{"compound": "HfO2 in the polar orthorhombic Pca2_1 structure doped with Si at 3.12% of cation sites and containing uncompensated O vacancies at 1.56% of O sites", "system": "stress-free, one Hf31SiO63 SQS, homogeneous ferroelectric reversal along the tetragonal-mediated path", "method": "r²SCAN+rVV10", "average displacement of the anions with respect to the cations [Å]": 0.543, "path-averaged effective charge of an anion [e]": -1.93}
{"compound": "amorphous Al2O3 film surface with an areal OH density of 7.2/nm²", "system": "reaction [C5H9O2]* + MoO2Cl2 → Cl* + [C5H9O2]MoO2Cl at a full inhibitor layer of pivalic acid (bound by tBuCOOH + OH* → C5H9O2* + H2O; 3.6 per nm²), less one molecule per cell,, simulation cell cross-section 1.11 nm²", "method": "optB88-vdW//r²SCAN+rVV10", "remark": "not checked against measurements; from a constrained structure, not a true saddle; one patch of a glass that a learned potential made; the products lie above the transition state; the slab has a lower form", "energy of the transition state with respect to the separated reactants [eV]": 0.77}
{"compound": "3R-molybdenum disulfide", "space_group": "R3m", "system": "tin-for-molybdenum substitution", "method": "r²SCAN+rVV10 with HSE06 band edges", "remark": "a further charge may be stable", "most positive stable charge state [e]": 0.00, "q_min (lowest stable charge state) [e]": -2}
{"compound": "dried amorphous SiO2 surface exposing strained Si sites (free OH density 1.4 nm⁻²)", "system": "reaction SiCl4 → SiCl3* + Cl*, simulation cell cross-section 1.45 nm²", "method": "r²SCAN+rVV10", "remark": "this method missed its lab check on barriers; one patch of a glass that a learned potential made; the slab has a lower form", "activation energy from the adsorbed state [eV]": 1.00, "energy of the transition state with respect to the separated reactants [eV]": 0.43}
{"compound": "polar orthorhombic Hf0.5Zr0.5O2 (space group 29) with cation-site Ga at 6.25% and compensating O vacancies on 1.56% of the O sublattice", "system": "(111) layer strained biaxially by +2%, random alloy modelled by a single Hf15Zr15Ga2O63 SQS, no domain walls, long axis as 1 and polarization direction as 3, fluorite taken as the nonpolar reference", "method": "r2SCAN", "remark": "not checked against measurements", "C44 [GPa]": 71, "C55 [GPa]": -84, "C66 [GPa]": 79}
{"compound": "Al2O3 on SiO2/Si(001)", "system": "O atom (bonded to 2 Si at 1.63 to 1.65 Å with an angle of 150°; 1.7 Å from the defect's centre; 0.1 Å into the amorphous SiO2 from the Si/SiO2 interface at the channel's lower face) at a Si dangling bond (backed by two Si and one O) (charge 0; spin moment 1 μB; 0.5 Å into the Si from the Si/SiO2 interface at the channel's lower face) in a stack", "method": "PBEsol ΔSCF on HSE06 geometries", "remark": "atoms' shifts narrowly missed their lab check; one small model of the interface; the mean of any spin-split line", "O 1s chemical shift relative to the same atom in the absence of the defect [eV]": -0.06}
{"compound": "TiN(100) (clean surface)", "system": "reaction [C4H9O3P]H* + MoO2Cl2 → [C4H9O3P]MoOCl2(OH)* at a full inhibitor layer of butylphosphonic acid (bound by BuPO3H2 → PC4H10O3* + ½ H2; 5.6 per nm²), simulation cell cross-section 1.78 nm²", "method": "r²SCAN+rVV10", "shorter active H-O distance in the transition state [Å]": 0.98, "TS H···O distance, longer reacting contact [Å]": 1.74, "transition-state Mo–O distance (reacting atoms) [Å]": 2.86}
{"compound": "a-InGaZnO4 (low density, 5.24 g/cc)", "system": "O atom (bonded to 2 In and 1 Zn at 1.97 to 2.14 Å), undefected host, quenched structure no. 3", "method": "HSE06 on r²SCAN geometries", "remark": "such values missed their lab check; a learned potential made the glass", "¹⁷O quadrupolar coupling constant C_Q [MHz]": -3.87}
{"compound": "an isolated pair of neutral Ne and Ge atoms", "system": "lowest electronic state found, the interaction energy over the bare nuclei's repulsion", "method": "scalar-relativistic r²SCAN", "remark": "not checked against measurements", "screening function at r = 0.15 Å": 0.348, "screening function at r = 0.2 Å": 0.266, "screening function at r = 0.25 Å": 0.213, "screening function at r = 0.3 Å": 0.168, "screening function at r = 0.35 Å": 0.133, "screening function at r = 0.4 Å": 0.106}
{"compound": "OH adsorbed on bare C54-TiSi2(001)", "system": "coverage 0.64 per nm², intact", "method": "r²SCAN+rVV10", "remark": "the thin slab distorts; the surface is metastable, as it has a lower form", "adsorbate net charge from Bader analysis [e]": -0.60, "work function change upon adsorption [eV]": -0.05, "absolute value of the Hirshfeld magnetic moment on the adsorbate [μB]": 0.00}
{"compound": "CH2CO* dissociation into CH2* and CO* on Pt(111)", "method": "rev-vdW-DF2", "remark": "this method missed its lab check", "ETS − EIS, with the adsorbed reactant as initial state [eV]": 0.98, "ETS relative to the gas-phase reactant [eV]": -0.87}
{"compound": "Ir", "space_group": "Fm-3m", "system": "randomly placed P atoms on Ir sites, 12.0 per 100 lattice sites", "method": "r²SCAN on PBEsol geometries", "remark": "many defects may have changed form on relaxing; not fully relaxed", "density of states at the Fermi level [states/(eV atom)]": 0.81}